CCSD(T)//ωB97X-D3(BJ) run on metathesis reaction RuOF4 + SiCl4 → RuOClF3 + SiCl3F in the gas phase (remark: not checked against measurements) finished: reaction enthalpy at 298 K = -101.2 kJ/mol
RPBE on rescaled rev-vdW-DF2 geometries run on N diffusion away from the bulk at the Al-terminated NiAl(100) surface, the most weakly bound atom of an adsorbed layer of 10.6 N atoms/nm² (7 per cell), with the others left on the surface, from its most stable site 2.15 to 4.3 Å deep to that up to 2.15 Å deep (remark: not checked against measurements; not the effective barrier, as the route passes a lower minimum that would trap the atom) finished: energy of the saddle point relative to the starting site (without zero-point energy) = 2.74 eV
LC-ωPBE-D3(BJ)/SMD//B3LYP-D4 run on H3PO4 attack on a SiF3-OSi(OH)3 cluster representing SiO2 with Si–O bond rupture in aqueous medium, no further explicit waters, etchant at 1 mol/L, associative path (remark: this method missed its lab check) finished: Gibbs energy barrier at 25 °C (largest rise from the reactants or any minimum reached first) = 57.4 kJ/mol, log10 of the Eyring rate per bond in s⁻¹ (25 °C, 1 mol/L of etchant) = 2.7
transition-state theory on rev-vdW-DF2//r²SCAN+rVV10 run on Si0.5Ge0.5(100), with OH on each dimer's Si and H on its Ge, on alternate sides of the row, etch step (*Ge)(*GeH)(*Si)Si(OH) + HF(g) → (*Ge)(*Si)SiF(OH) + *GeH2 (HF breaking the Si-Ge dimer bond), at the Si that starts bonded to O at 1.66, Si at 2.36, Ge at 2.40 and Ge at 2.46 Å, whose 2.46 Å bond breaks, 1.22 nm² cell (remark: r2SCAN+rVV10 missed its lab check on barriers; one random arrangement of the alloy) finished: log10 of the rate constant of crossing the barrier in s⁻¹ (from the adsorbed state, 25 °C) = -12.1, log10 of the rate constant of crossing the barrier in s⁻¹ (from the adsorbed state, 250 °C) = -1.4, log10 of the rate constant of crossing the barrier in s⁻¹ (from the adsorbed state, 600 °C) = 4.3
PBE0-D3(BJ)/SMD//B3LYP-D4 run on ring opening of SiH2(SiH2)5 at the SiH2-SiH2 Si-Si bond by aqueous F⁻, a cluster model of amorphous silicon, 3 further explicit waters, etchant at 1 mol/L, an alternative to the lowest path found, associative path (remark: this method missed its lab check; rough, as a constrained structure stands in for a saddle) finished: Gibbs energy barrier at 25 °C (largest rise from the reactants or any minimum reached first) = 102.8 kJ/mol
PBEsol on r²SCAN+rVV10 geometries run on a shorted capacitor of tetragonal (P4mm) PbZr0.5Ti0.5O3 (001) between Cu(001) electrodes, 16 cation planes thick, ending in (Zr,Ti)O2 below and PbO above, ordered alloy, fcc Cu strained to fit the film, single domain, polarized away from the top interface (remark: the same calculation in HSE06 missed its lab check; an interface reacted; a band edge may be pinned at the Fermi level) finished: electron barrier (interface that the polarization points away from) = 0.84 eV, electron barrier (interface that the polarization points toward) = 0.18 eV, hole barrier (interface that the polarization points away from) = 1.56 eV, hole barrier (interface that the polarization points toward) = 2.21 eV
RPBE + harmonic transition-state theory on rescaled rev-vdW-DF2 geometries and vibrations run on outward diffusion of O at the Ni-terminated δ-Ni2Si(100) surface, axes b < a < c, 1.9 O atoms/nm², from its most stable site up to 2.15 Å deep to that on the surface (remark: not checked against measurements; a whole plane shifted sideways, so it may depend on the slab's size) finished: log10 of the rate constant in s⁻¹ (200 °C) = 10.7, log10 of the rate constant in s⁻¹ (300 °C) = 11.1, log10 of the rate constant in s⁻¹ (400 °C) = 11.4
HSE06-D3(BJ)//r²SCAN+rVV10 run on Ge(100)-(2×1):Br with one Br per dimer atom, etch step (*Ge)2(*GeBr)GeBr + H2O(g) → (*Ge)2GeBr(OH) + *GeHBr (H2O breaking the Ge-Ge dimer bond), 1.28 nm² cell (remark: its k-points omit Γ, so the gap may be too wide) finished: calculated gap of the thin slab with its surface states (before the step) = 1.64 eV, highest occupied level of the slab (before the step, relative to vacuum) = -6.29 eV, lowest unoccupied level of the slab (before the step, relative to vacuum) = -4.66 eV, calculated gap of the thin slab with its surface states (at the transition state) = 1.64 eV, calculated gap of the thin slab with its surface states (with the products adsorbed) = 1.67 eV